Simulation summary

r2SCAN predicts that Mn6CrGe6 [No. 191] has a shear modulus of 84 GPa and a Young's modulus of 208 GPa.
r2SCAN predicts that neutral Va_{O} in IrMg2O4 [No. 20] has a change of the net moment by a vacancy of 0.00 μB.
r2SCAN predicts that Sc6Pt5Ge [P2/m] has a theoretical band gap of 0.00 eV.
r2SCAN gives Sn16Zn15TcAs24N8 [No. 1] a density of 5.85 g/cm³, an energy above competing phases of 120 meV/atom, a cohesive energy of 3.03 eV/atom and a states at Fermi level of 0.09 per eV per atom.